r2SCAN+rVV10 run on Ru(0001)-(2×2) with 0.25 ML of O in hcp sites, surface Ru atom (bonded to 9 Ru, and to F of the adsorbate; 1.2 Å below the adsorbate-free surface's top heavy atom) beside intact adsorbed HF, areal coverage of 0.99 per square nanometer finished: shortest bond length Ru-Ru = 2.57 Å, longest bond length Ru-Ru = 2.72 Å, bond length Ru-F (to the adsorbate) = 2.40 Å